Calculations on CaZr₃As₄ (Pm3̄m) with phonons alone in r2SCAN, at 300 K yield a mean free path of electrons at 300 K in r2SCAN of 5.2 nm.
With r2SCAN+rVV10, we obtain for Cd₃SnTe (P3m1) a volume of 27.6 Å³ per atom.
Calculations on Na₂HgPb (Fm3̄m) with r2SCAN+rVV10 yield an energy of formation of -0.16 eV per atom.
With r2SCAN+U, we obtain for YAc₂CoO₆ (R3̄) a volume of 13.5 Å³ per atom.
Calculations on WO₃ (Ima2) with r2SCAN+U yield a net moment of 0.00 μB per atom.
Calculations on SrCa2MoO6 (R3) (no spin) with r²SCAN yield a density of 4.22 g/cm³ and a cohesive energy of 5.72 eV/atom.
Calculations on delafossite CuRhO₂ with r²SCAN yield a density of 7.04 g/cm³, an energy above competing phases of -39 meV/atom and a cohesive energy of 4.56 eV/atom.
Calculations on La2CeO5 (R-3m) (no spin) with r²SCAN yield a density of 6.76 g/cm³ and a cohesive energy of 6.94 eV/atom.
With r2SCAN+rVV10, we obtain for Na₂TlAlTe₄ (I4̄2m) a density of 5.45 g/cm³ and a cohesive energy of 2.95 eV/atom.
Calculations on SnClF (P4/nmm) with r2SCAN+rVV10 yield a net moment of 0.00 μB per atom.
Calculations on RhIrI₄Cl₂ (C2) with derived from perturbation theory for the dielectric response (r2SCAN) yield a difference between the two largest principal indices of 0.277.
With r²SCAN, we obtain for Ca₂Y₅As₅ (I4/mmm) a density of 4.40 g/cm³ and a cohesive energy of 4.75 eV/atom.
Calculations on NaMgCoH₆ (F4̄3m) with r²SCAN yield an energy of formation of -0.08 eV per atom.
Calculations on YCCl (C2/m) with PBE yield a density of 3.41 g/cm³, an energy above competing phases of 26 meV/atom, a cohesive energy of 5.78 eV/atom and a states at Fermi level of 0.26 per eV per atom.
With r²SCAN, we obtain for KLi3Hg2 (P6/mmm) a density of 5.23 g/cm³, a cohesive energy of 1.32 eV/atom and a states at Fermi level of 0.493 per eV per atom.
With r²SCAN, we obtain for CuSc₃SiS₇ (P6₃) a volume of 18.3 Å³ per atom.